Formula, Case, Theory, Remark, Result
pair of neutral Al and La atoms in vacuum, "b = 0 trajectory on the lowest electronic state found, as a function of relative translational energy", scalar-relativistic CCSD(T), not checked against measurements, distance of closest approach r0 at E = 1 eV 2.099 Å; distance of closest approach r0 at E = 3 eV 1.945 Å; distance of closest approach r0 at E = 10 eV 1.693 Å; distance of closest approach r0 at E = 30 eV 1.424 Å; distance of closest approach r0 at E = 100 eV 1.095 Å; distance of closest approach r0 at E = 300 eV 0.797 Å
pair of neutral Mo and Os atoms in vacuum, "b = 0 trajectory on the lowest electronic state found, as a function of relative translational energy", scalar-relativistic MP2, "not checked against measurements; lacks spin-orbit coupling, which matters here; far from CCSD(T), as second order isn't enough", distance of closest approach r0 at E = 10 eV 1.487 Å; distance of closest approach r0 at E = 30 eV 1.356 Å